DFT results

compound; system; functional; remark; Ru-Cl distance at the transition state (a bond that the reaction forms) [Å]; Ru-C distance at the transition state (a bond that the reaction breaks) [Å]; lower bound on the transition state's imaginary frequency [cm-1]; zero-point correction to the transition-state energy (relative to the separated reactants) [eV]
β-Si3N4(0001) with 6.0 Cl and 6.0 NH per nm²; reaction Ru(dmbd)(CO)3 → Ru(dmbd)(CO)2* + CO (Ru(dmbd)(CO)3 = tricarbonyl(2,3-dimethylbutadiene)ruthenium), 1.50 nm² cell; r2SCAN+rVV10; -; 3.07; 2.83; 74; -0.05
Cl-terminated monoclinic HfO2(-111) (2.3 terminal and 6.9 bridging Cl nm⁻²); reaction Ru(dmbd)(CO)3 → Ru(dmbd)(CO)2* + CO (Ru(dmbd)(CO)3 = tricarbonyl(2,3-dimethylbutadiene)ruthenium), 1.31 nm² cell; r2SCAN+rVV10; includes the strain of a crowded layer; 2.97; 2.68; 99; -0.05